Calculated properties

When AlBSb2 (P-4m2, no. 115) is calculated with LDA (remark: doubtful: the gap is so narrow that the bands may be crossed or inverted), the calculated minimum vertical band gap is 0.134 eV.